KLiNb$_2$O$_6$ (space group #146)
functional: WC
remark: doubtful: it includes the strain energy of another functional's geometry
formation energy from the elements: -2.57 eV/atom

ScCoPdAl (space group #216)
functional: r2SCAN
remark: doubtful: it includes the strain energy of another functional's geometry
formation energy from the elements: -0.70 eV/atom

Pd$_3$AgZn (space group #12)
functional: PET-MAD-S 1.6 (machine-learned potential)
formation energy from the elements: -0.30 eV/atom

Sr$_2$CdSb$_2$ (space group #36)
functional: MACE-MPA-0 (machine-learned potential)
formation energy from the elements: -0.83 eV/atom

Cs$_2$CaCdI$_6$ (space group #164)
functional: PBEsol+D3(BJ)
remark: doubtful: it includes the strain energy of another functional's geometry
formation energy from the elements: -1.62 eV/atom

Ni$_3$PdAl$_4$Pb$_4$ (space group #215)
functional: PET-OMat-S (machine-learned potential)
formation energy from the elements: -0.11 eV/atom

In$_2$Ga$_2$Se$_3$S (space group #42)
functional: r2SCAN
formation energy from the elements: -0.60 eV/atom

TiNbCo$_{16}$ (space group #12)
functional: PBEsol
formation energy from the elements: -0.06 eV/atom